## dangling orbital on arsenic back-bonded to one In and two Ga atoms close to where Al2O3 meets the In0.5Ga0.5As(110) surface, 1.0 Å into the In0.5Ga0.5As from interface 1, the upper (110) face of In0.5Ga0.5As against Al2O3, total charge 0, reaction: among the atoms of As• + HF, a step that breaks As-H and forms As-H
RPBE results
remark: one path at one site in one model; not checked against measurements
energy of the reaction-path end point relative to the neutral dangling bond and HF at infinite separation: -0.80 eV